{"compound": "zirconium silicon telluride", "space_group": "P4/nmm", "system": "(001) face", "method": "rev-vdW-DF2", "workfunction [eV]": 4.95}
{"compound": "Ta2CrS6", "space_group": "C2/m", "system": "(20-1) face", "method": "r²SCAN+rVV10", "workfunction [eV]": 5.36}
{"compound": "Zr6RuO", "space_group": "P-1", "system": "(110) surface", "method": "r2SCAN", "workfunction [eV]": 3.17}
{"compound": "FeCo2", "space_group": "P-3m1", "system": "(01-11) surface", "method": "r2SCAN", "workfunction [eV]": 4.87}
{"compound": "Ag2PtS", "space_group": "Cmcm", "system": "(530) face", "method": "RPBE", "workfunction [eV]": 4.26}
{"compound": "NiAs-type titanium monosulfide", "system": "(20-21) face", "method": "PBEsol", "workfunction [eV]": 3.42}
{"compound": "InPd7", "space_group": "I4/mmm", "system": "(112) face", "method": "r2SCAN", "workfunction [eV]": 4.76}
{"compound": "Ca3YTe4", "space_group": "Cmmm", "system": "(201) surface", "method": "r²SCAN+rVV10", "workfunction [eV]": 2.71}
{"compound": "Zr6ON2", "space_group": "Pnnm", "system": "(010) face", "method": "r2SCAN", "workfunction [eV]": 3.30}
{"compound": "Al3PtNb2", "space_group": "P63/mmc", "system": "(21-30) face", "method": "r2SCAN", "workfunction [eV]": 4.11}
{"compound": "Fe3Sr8N8", "space_group": "C2/m", "system": "(11-1) face", "method": "r2SCAN", "workfunction [eV]": 2.23}
{"compound": "TlPd5As", "space_group": "P4/mmm", "system": "(113) face", "method": "r2SCAN", "workfunction [eV]": 4.60}